| crystal | space group | case | functional | remark | result |
|---|---|---|---|---|---|
| GeHfO₄ | P4/nbm | - | GGA-PBE | doubtful | hole mass (harmonic mean over directions) 1.983 m_e |
| O₅SbTa | Pmmm | - | GGA-PBEsol | - | hole mass (harmonic mean over directions) 1.431 m_e; energy relative to the Pmma order 15.38 meV/atom |
| aluminum indium nitride (AlInN₂) | Cm | +1.5% biaxial (001) strain at constant perpendicular cell length | vdW-DF2 | - | hole mass (harmonic mean over directions) 0.423 m_e |
| barium zirconium lead oxide (Ba₂ZrPbO₆) | Fm-3m | - | GGA-PBE | doubtful | hole mass (harmonic mean over directions) 1.250 m_e |